Simulation summary

Calculations on an O atom (bonded to H and C; accepting an H bond from O, donating 2 H bonds to O) of intact adsorbed 2,2,6,6-tetramethyl-3,5-heptanedione (enol) on amorphous Al2O3 with 7.2 OH per nm² (coverage 0.45 per nm²) with PBEsol ΔSCF on r2SCAN+rVV10 geometries (remark: not checked against measurements; one small patch, and a learned potential made the glass; the surface is metastable, as it has a lower form) yield a core-level O 1s binding-energy shift (relative to O bonded to H and C in gaseous Hthd) of 0.52 eV.
Calculations on H_i in the interfacial region of SiO2 on Ge(001) (z = 1.0 Å into a-SiO2 (z = 0 at interface 2), nearest bonded atoms 1 O at q = +1 and 1 O at q = -1) with TASK (remark: one site in one model; includes a wider rearrangement of the stack; the H stays a proton, with its electrons on the stack's own atoms; the same calculation in HSE06 missed its lab check) yield a transition level above valence band of Ge (0/-1) of 0.47 eV.